DFT results

r2SCAN+rVV10 predicts that a neutral vacancy on the Mn sublattice in Mn1 Rb2 S2 in Ibam (in the manganese-rich limit) has a defect formation enthalpy ΔHf of 3.32 eV.